Simulation summary

With G0W0 from r²SCAN, before the exciton, we obtain for Na5NdO4 (Immm) (remark: 4f levels left out) a calculated fundamental gap from G0W0 without electron–hole interaction of 4.27 eV.

Calculations on Li2Ca5(CO3)6·2H2O (#7) with HSE06+D3 yield a volume of 11.0 A^3/atom.

Calculations on the (10-11) facet of Cs3Bi2Cu3O6 (#166) with r²SCAN yield a surface formation energy of 0.18 J m⁻².

Calculations on Mn2Co5Si12 (#123) with r²SCAN yield a volume of 12.0 A^3/atom.

With r²SCAN+rVV10, we obtain for La4YON4 (I4/m) a volume of 17.4 A^3/atom.

With r²SCANh, we obtain for SnGe3Si (Cm) a volume of 24.6 A^3/atom.

With r²SCAN, we obtain for Li4Ca4Si2S5 (#164) a shear modulus of elasticity of 42 GPa and a Young's modulus of 101 GPa.

With r²SCAN, we obtain for La3Pt8Bi (#160) a ρ of 15.10 g/cm³, an energy above the lowest-energy combination of other phases of 50 meV per atom, a cohesive energy E_c of 5.91 eV atom⁻¹ and a DOS at E_F of 0.50 per eV per atom.

Calculations on BiFeO4 (#109) with r²SCAN+U yield a shear modulus of elasticity of 75 GPa and a Young's modulus of 197 GPa.

Calculations on SrTa4O11 (#182) with a learned potential, harmonic, on a structure that the potential relaxed and DFT didn't yield a lowest Γ-point optical phonon frequency from a machine-learned potential (negative if imaginary) of 63 cm-1, a MLIP highest zone-center phonon frequency without the non-analytical correction of 919 cm-1, a minimum phonon frequency over cell-doubling q-points with a machine-learned interatomic potential (negative values denote imaginary frequencies) of 27 cm-1, a most negative phonon frequency (MLIP, 0 if no imaginary modes) of 0 cm-1, a maximum phonon frequency (machine-learning potential) of 928 cm-1 and an average phonon frequency from a machine-learning interatomic potential of 376 cm-1.

With r²SCAN, we obtain for Na3CaTi4Si8O24 (P2) an E_form of -2.98 eV atom⁻¹.

Calculations on a H interstitial in HfCo4Si2 (#136) with r²SCAN yield a binding energy of a single interstitial H atom of -0.30 eV, a volume change on inserting one H atom of 1.2 Å^3, a change in total magnetic moment of the cell on adding one H atom of -0.54 μB and a net moment loss −ΔM on addition of one H atom of 0.54 μB.

With r²SCAN, we obtain for Rh2TiSn (#139) an E_form of -0.78 eV atom⁻¹.

With r²SCAN, we obtain for Ag8In3O6 (#147) an E_form of -0.82 eV atom⁻¹.

With r²SCAN, we obtain for AgNiO2 (#11) a shear modulus of elasticity of 24 GPa and a Young's modulus of 65 GPa.

With r²SCAN+rVV10, we obtain for the (111) surface of AcSBr (P21/c) a surface formation energy of 0.53 J m⁻².